Calculated properties

1. Al3RhCo2 [Cmmm, #65]: DFT-PBEsol density of states N(E) averaged over approximately EF ± 0.2 eV 0.413 states/eV per atom
2. ZnCa4 [I4/mmm, #139]: DFT-PBEsol density of states N(E) averaged over approximately EF ± 0.2 eV 1.032 states/eV per atom, shear modulus (VRH average) 14.03 GPa, polycrystalline Young's modulus (Hill) 34.86 GPa, elastic stiffness c11 46.23 GPa, elastic stiffness c12 6.92 GPa, elastic stiffness c13 15.63 GPa
3. Mo4Ta [R-3m, #166]: MGGAC density of states N(E) averaged over approximately EF ± 0.2 eV 0.469 states/eV per atom
4. Ni2Sr2OSe2F2 [I4/mmm, #139], at 12 GPa: DFT-PBEsol density of states N(E) averaged over approximately EF ± 0.2 eV 0.471 states/eV per atom
5. CuPdHfSi2 [I-4m2, #119]: HSE12s+SOC density of states N(E) averaged over approximately EF ± 0.2 eV 0.202 states/eV per atom
6. CoSn2 (cobalt distannide) [I4/mcm, #140], +3% uniaxial strain along [110]: DFT (LDA) density of states N(E) averaged over approximately EF ± 0.2 eV 0.518 states/eV per atom, total energy per atom referenced to zero strain 8.747 meV atom⁻¹, uniaxial stress (tension positive) 5.279 GPa
7. AlCr2B [P63/mmc, #194], -1.6% uniaxial strain along [11-20]: DFT-PBEsol density of states N(E) averaged over approximately EF ± 0.2 eV 0.887 states/eV per atom, total energy per atom referenced to zero strain 2.320 meV atom⁻¹, uniaxial stress (tension positive) -4.220 GPa
8. GeSeTe [C2/m, #12]: rev-vdW-DF2 density of states N(E) averaged over approximately EF ± 0.2 eV 0.435 states/eV per atom, shear modulus (VRH average) 7.29 GPa, polycrystalline Young's modulus (Hill) 19.64 GPa, Poisson's ratio (Voigt–Reuss–Hill average) 0.347
9. PdPt5Ge2Si [Amm2, #38]: DFT-HSE06 density of states N(E) averaged over approximately EF ± 0.2 eV 0.164 states/eV per atom
10. TiLaP2 [R-3m, #166]: DFT-HSE06 density of states N(E) averaged over approximately EF ± 0.2 eV 0.404 states/eV per atom, ⟨vF⟩ 5.860 10⁵ m/s
11. CuCa [Cmcm, #63]: DFT (LDA) density of states N(E) averaged over approximately EF ± 0.2 eV 0.538 states/eV per atom, ⟨vF⟩ 5.425 10⁵ m/s
12. Pd2Ca3 [Immm, #71], on the lattice of Ca3Ag2: AM05 density of states N(E) averaged over approximately EF ± 0.2 eV 0.553 states/eV per atom
13. Ni4PdMn [F-43m, #216]: DFT-HSE06 density of states N(E) averaged over approximately EF ± 0.2 eV 0.437 states/eV per atom, maximum site-projected spin moment 4.365 μB
14. RuW5 [Cmmm, #65]: TPSS density of states N(E) averaged over approximately EF ± 0.2 eV 0.866 states/eV per atom
15. ScNiAl2 [Cmcm]: DFT-PBEsol density of states N(E) averaged over approximately EF ± 0.2 eV 0.428 states/eV per atom
16. IrRu2Si3 [P4/mmm, #123]: DFT-r2SCAN density of states N(E) averaged over approximately EF ± 0.2 eV 0.490 states/eV per atom
17. TiNbN2 [Pmc21, #26]: DFT-HSE06 density of states N(E) averaged over approximately EF ± 0.2 eV 0.437 states/eV per atom
18. PdPtHf2 [P4/mmm, #123]: TM density of states N(E) averaged over approximately EF ± 0.2 eV 0.882 states/eV per atom, ⟨vF⟩ 5.370 10⁵ m/s
19. LiGaSn [Fmmm]: DFT-r2SCAN density of states N(E) averaged over approximately EF ± 0.2 eV 0.246 states/eV per atom, isotropically averaged Drude plasma energy 3.804 eV, direction-averaged ρλ 25.44 10⁻¹⁶ Ω m²
20. CuLiSc4 [Cmmm, #65]: DFT-HSE06 density of states N(E) averaged over approximately EF ± 0.2 eV 0.723 states/eV per atom, near-EF spin polarization 21.38 %, maximum site-projected spin moment 0.417 μB
21. SnSbAs2 [Cm]: PBEsol+SOC density of states N(E) averaged over approximately EF ± 0.2 eV 0.463 states/eV per atom, ⟨vF⟩ 9.005 10⁵ m/s
22. GaNiPtSc [P-6m2, #187]: TM density of states N(E) averaged over approximately EF ± 0.2 eV 0.669 states/eV per atom
23. infinite-layer CuCaO2, -2% uniaxial strain along [100]: PBEsol+D3(BJ) density of states N(E) averaged over approximately EF ± 0.2 eV 0.174 states/eV per atom, ⟨vF⟩ 6.741 10⁵ m/s
24. ordered La3As1.5P0.5 [Cm, #8], +1.5% uniaxial strain along [100], other dimensions held: DFT-HSE06 density of states N(E) averaged over approximately EF ± 0.2 eV 0.490 states/eV per atom, total energy per atom referenced to zero strain 1.594 meV atom⁻¹, uniaxial stress (tension positive) 0.968 GPa